{"compound": "CGaTa₂", "space_group": "#160", "method": "r2SCAN", "interband ε_2 at 3 eV": 15, "interband ε_2 at 5 eV": 11}
{"compound": "LaMgPd", "space_group": "#51", "method": "r2SCAN", "interband ε_2 at 0.5 eV": 97, "interband ε_2 at 0.75 eV": 59, "interband ε_2 at 1 eV": 33, "interband ε_2 at 1.25 eV": 26, "interband ε_2 at 1.5 eV": 21, "interband ε_2 at 2 eV": 15}
{"compound": "Ga₄Rh₂Sc₃", "space_group": "#12", "method": "r2SCAN", "interband ε_2 at 3 eV": 14, "interband ε_2 at 5 eV": 10}
{"compound": "Au₂BaGe₂", "space_group": "#139", "method": "r2SCAN", "interband ε_2 at 0.5 eV": 36, "interband ε_2 at 0.75 eV": 19, "interband ε_2 at 1 eV": 13, "interband ε_2 at 1.25 eV": 7.9, "interband ε_2 at 1.5 eV": 8.0, "interband ε_2 at 2 eV": 14}
{"compound": "As₂CrLa", "space_group": "#166", "method": "r2SCAN", "interband ε_2 at 3 eV": 12, "interband ε_2 at 5 eV": 9.9}
{"compound": "GeLa₂NiPt₆", "space_group": "#12", "method": "r2SCAN", "interband ε_2 at 3 eV": 13, "interband ε_2 at 5 eV": 6.9}
{"compound": "CrMn₂O₆", "space_group": "#162", "method": "r²SCAN+U", "interband ε_2 at 0.5 eV": 17, "interband ε_2 at 0.75 eV": 5.8, "interband ε_2 at 1 eV": 2.0, "interband ε_2 at 1.25 eV": 1.6, "interband ε_2 at 1.5 eV": 1.4, "interband ε_2 at 2 eV": 2.4}
{"compound": "FeLu₆Sb₂", "space_group": "#189", "method": "r2SCAN", "interband ε_2 at 3 eV": 12, "interband ε_2 at 5 eV": 8.7}
{"compound": "MgPdPtZn", "space_group": "#119", "method": "r2SCAN", "interband ε_2 at 0.5 eV": 18, "interband ε_2 at 0.75 eV": 33, "interband ε_2 at 1 eV": 27, "interband ε_2 at 1.25 eV": 20, "interband ε_2 at 1.5 eV": 16, "interband ε_2 at 2 eV": 13}
{"compound": "YFe3Si2", "space_group": "P63/mmc", "method": "r2SCAN", "interband ε_2 at 0.5 eV": 51, "interband ε_2 at 0.75 eV": 42, "interband ε_2 at 1 eV": 33, "interband ε_2 at 1.25 eV": 21, "interband ε_2 at 1.5 eV": 20, "interband ε_2 at 2 eV": 18}
{"compound": "CaTe₈Y₆", "space_group": "#225", "method": "r²SCAN+rVV10", "interband ε_2 at 3 eV": 6.0, "interband ε_2 at 5 eV": 7.2}
{"compound": "GdTlZn", "space_group": "#194", "method": "r2SCAN", "interband ε_2 at 0.5 eV": 31, "interband ε_2 at 0.75 eV": 23, "interband ε_2 at 1 eV": 23, "interband ε_2 at 1.25 eV": 28, "interband ε_2 at 1.5 eV": 25, "interband ε_2 at 2 eV": 22}